## TaWMo2Se8 [No. 25], (010) in-plane biaxial strain of +3%
PBE+D3(BJ) results
volume: 21.1 Å³/atom

## Mo3VS7Se [No. 8], under 4 GPa
LDA results
remark: doubtful
density of states within about 0.4 eV of the Fermi level: 0.248 states/eV per atom

## In2Ga3Sb5 [No. 160]
r²SCAN results
volume: 31.4 Å³/atom

## SiO2 [Imma]
HSE06@PBE results
computed band gap: 7.15 eV
measured: SiO2 (phase not stated): band gap 9.0 eV (300 K)